Calculated properties

Q: What does r2SCAN+rVV10 give for a polar o-phase (Pca21) HfO2 (111) film with 6 layers of metal ions and vacuum on both sides (polar axis c, with 1 × (OH⁻ added on the positive face and H⁺ added on the negative face), doped with 2 N for O and 1 O vacancy per 45 Å² cell, dopants in the outermost cation layer at the polarization's positive face) (remark: not checked against measurements; includes a lasting rearrangement of the host)?
A: The mean bond-vector displacement upon doping in cation plane 1, counted from the positive polarization face is 0.38 angstrom, the mean bond-vector displacement upon doping in cation plane 2, counted from the positive polarization face is 0.05 angstrom, the mean bond-vector displacement upon doping in cation plane 3, counted from the positive polarization face is 0.01 angstrom, the mean bond-vector displacement upon doping in cation plane 4, counted from the positive polarization face is 0.00 angstrom, the mean bond-vector displacement upon doping in cation plane 5, counted from the positive polarization face is 0.00 angstrom and the mean bond-vector displacement upon doping in cation plane 6, counted from the positive polarization face is 0.00 angstrom.

Q: What does r2SCAN+rVV10 give for a free-standing (001) slab of monoclinic (P21/c) HfO2 with 6 cation layers (2×1 cell, bare, 1 Ba and 1 V_O per 53 Å² cell with Ba substituted for Hf, dopants in the middle layers) (remark: not checked against measurements)?
A: The average bond-vector distortion on doping, cation layer 1 from the surface, two-face average is 0.04 angstrom, the average bond-vector distortion on doping, cation layer 2 from the surface, two-face average is 0.11 angstrom and the average bond-vector distortion on doping, cation layer 3 from the surface, two-face average is 0.41 angstrom.

Task: estimate the r2SCAN+rVV10 result for a 6-cation-layer (0001) free-standing slab of La2O3 in the hexagonal P-3m1 phase ((hkl) relative to a 3.9 Å × 3.9 Å × 6.1 Å cell, 2 × 2 in-plane supercell, adsorbate-free, 2 Sr on La sites with 1 V_O per 53 Å² cell, dopants in the slab's central layers) (remark: not checked against measurements).
Answer: average bond-vector distortion on doping, cation layer 1 from the surface, two-face average 0.10 angstrom, average bond-vector distortion on doping, cation layer 2 from the surface, two-face average 0.16 angstrom and average bond-vector distortion on doping, cation layer 3 from the surface, two-face average 0.26 angstrom

Q: What does r2SCAN+rVV10 give for a polar o-phase (Pca21) ZrO2 (001) film with 6 layers of metal ions and vacuum on both sides (polarization along c, 1×2 cell, OH⁻-capped positive face and H⁺-capped negative face with 2 of each per cell, 1 La replacing Zr and 1 F replacing O per 53 Å² cell, dopants at the film center) (remark: not checked against measurements)?
A: The mean bond-vector displacement upon doping in cation plane 1, counted from the positive polarization face is 0.01 angstrom, the mean bond-vector displacement upon doping in cation plane 2, counted from the positive polarization face is 0.02 angstrom, the mean bond-vector displacement upon doping in cation plane 3, counted from the positive polarization face is 0.06 angstrom, the mean bond-vector displacement upon doping in cation plane 4, counted from the positive polarization face is 0.26 angstrom, the mean bond-vector displacement upon doping in cation plane 5, counted from the positive polarization face is 0.53 angstrom and the mean bond-vector displacement upon doping in cation plane 6, counted from the positive polarization face is 0.58 angstrom.

Q: What does r2SCAN+rVV10 give for a free-standing (001) slab of monoclinic (P21/c) ZrO2 with 6 cation layers (2×1 cell, bare, 1 Mg and 1 V_O per 54 Å² cell with Mg substituted for Zr, dopants in the middle layers) (remark: not checked against measurements; the doped film is only metastable)?
A: The average bond-vector distortion on doping, cation layer 1 from the surface, two-face average is 0.14 angstrom, the average bond-vector distortion on doping, cation layer 2 from the surface, two-face average is 0.18 angstrom and the average bond-vector distortion on doping, cation layer 3 from the surface, two-face average is 0.37 angstrom.

Q: What does r2SCAN+rVV10 give for a free-standing (-111) slab of monoclinic (P21/c) Hf0.5Zr0.5O2 with 6 cation layers (Hf/Zr planar ordering, bare, 2 Nd_Hf and 1 V_O per 44 Å² cell, dopants in the central layers) (remark: not checked against measurements)?
A: The average bond-vector distortion on doping, cation layer 1 from the surface, two-face average is 0.09 angstrom, the average bond-vector distortion on doping, cation layer 2 from the surface, two-face average is 0.12 angstrom and the average bond-vector distortion on doping, cation layer 3 from the surface, two-face average is 0.45 angstrom.

Task: estimate the r2SCAN+rVV10 result for a polar o-phase (Pca21) HfO2 (010) film with 6 layers of metal ions and vacuum on both sides (polarization along c, 2×1 supercell of 53 Å², unpassivated, 2 Y on Hf sites plus 1 V_O, dopants in the central layers) (remark: not checked against measurements; includes the doped film's leaving its phase).
Answer: dopant-induced mean bond-vector change of cation layer 1 (layers counted from the face with the higher vacuum level prior to doping) 0.11 angstrom, dopant-induced mean bond-vector change of cation layer 2 (layers counted from the face with the higher vacuum level prior to doping) 0.35 angstrom, dopant-induced mean bond-vector change of cation layer 3 (layers counted from the face with the higher vacuum level prior to doping) 0.57 angstrom, dopant-induced mean bond-vector change of cation layer 4 (layers counted from the face with the higher vacuum level prior to doping) 0.45 angstrom, dopant-induced mean bond-vector change of cation layer 5 (layers counted from the face with the higher vacuum level prior to doping) 0.45 angstrom and dopant-induced mean bond-vector change of cation layer 6 (layers counted from the face with the higher vacuum level prior to doping) 0.27 angstrom

Task: estimate the r2SCAN+rVV10 result for a free-standing (-111) slab of monoclinic (P21/c) Hf0.5Zr0.5O2 with 6 cation layers (Hf and Zr in alternate planes, bare, 2 Lu on Hf sites and 1 O vacancy per 44 Å² cell, dopants in the outermost cation layer) (remark: not checked against measurements).
Answer: dopant-induced mean bond-vector change of cation layer 1 (layers counted from the face near the dopants) 0.41 angstrom, dopant-induced mean bond-vector change of cation layer 2 (layers counted from the face near the dopants) 0.07 angstrom, dopant-induced mean bond-vector change of cation layer 3 (layers counted from the face near the dopants) 0.02 angstrom, dopant-induced mean bond-vector change of cation layer 4 (layers counted from the face near the dopants) 0.01 angstrom, dopant-induced mean bond-vector change of cation layer 5 (layers counted from the face near the dopants) 0.00 angstrom and dopant-induced mean bond-vector change of cation layer 6 (layers counted from the face near the dopants) 0.00 angstrom

Task: estimate the r2SCAN+rVV10 result for a freestanding (101)-oriented tetragonal Hf0.5Zr0.5O2 (P42/nmc) thin film with a thickness of 6 cation layers (indexed on a 3.6 × 3.6 × 5.2 Å cell, Hf and Zr in alternate planes, bare, doped with 1 Ta for Hf and 1 N for O per 45 Å² cell, dopants in the outermost cation layer) (remark: not checked against measurements; the doped film is only metastable).
Answer: dopant-induced mean bond-vector change of cation layer 1 (layers counted from the face near the dopants) 0.50 angstrom, dopant-induced mean bond-vector change of cation layer 2 (layers counted from the face near the dopants) 0.40 angstrom, dopant-induced mean bond-vector change of cation layer 3 (layers counted from the face near the dopants) 0.22 angstrom, dopant-induced mean bond-vector change of cation layer 4 (layers counted from the face near the dopants) 0.08 angstrom, dopant-induced mean bond-vector change of cation layer 5 (layers counted from the face near the dopants) 0.02 angstrom and dopant-induced mean bond-vector change of cation layer 6 (layers counted from the face near the dopants) 0.02 angstrom

Q: What does r2SCAN+rVV10 give for a polar o-phase (Pca21) Hf0.5Zr0.5O2 (100) film with 6 layers of metal ions and vacuum on both sides (polar axis c, Hf and Zr in alternate planes, 1×2 cell, bare, doped with 1 Si for Hf per 51 Å² cell, dopants in the second cation layer at the face with the lower vacuum level before doping) (remark: not checked against measurements; the doped film is only metastable)?
A: The dopant-induced mean bond-vector change of cation layer 1 (layers counted from the face with the higher vacuum level prior to doping) is 0.02 angstrom, the dopant-induced mean bond-vector change of cation layer 2 (layers counted from the face with the higher vacuum level prior to doping) is 0.04 angstrom, the dopant-induced mean bond-vector change of cation layer 3 (layers counted from the face with the higher vacuum level prior to doping) is 0.07 angstrom, the dopant-induced mean bond-vector change of cation layer 4 (layers counted from the face with the higher vacuum level prior to doping) is 0.17 angstrom, the dopant-induced mean bond-vector change of cation layer 5 (layers counted from the face with the higher vacuum level prior to doping) is 0.41 angstrom and the dopant-induced mean bond-vector change of cation layer 6 (layers counted from the face with the higher vacuum level prior to doping) is 0.34 angstrom.

Q: What does r2SCAN+rVV10 give for a free-standing (-111) slab of monoclinic (P21/c) ZrO2 with 6 cation layers (Zr-site Lu doping in the second metal layer, 2 Lu and 1 vacant O site per 44 Å² of film, uncapped) (remark: not checked against measurements; includes a move of the O vacancy to the surface)?
A: The dopant-induced mean bond-vector change of cation layer 1 (layers counted from the face near the dopants) is 0.82 angstrom, the dopant-induced mean bond-vector change of cation layer 2 (layers counted from the face near the dopants) is 0.37 angstrom, the dopant-induced mean bond-vector change of cation layer 3 (layers counted from the face near the dopants) is 0.17 angstrom, the dopant-induced mean bond-vector change of cation layer 4 (layers counted from the face near the dopants) is 0.09 angstrom, the dopant-induced mean bond-vector change of cation layer 5 (layers counted from the face near the dopants) is 0.05 angstrom and the dopant-induced mean bond-vector change of cation layer 6 (layers counted from the face near the dopants) is 0.04 angstrom.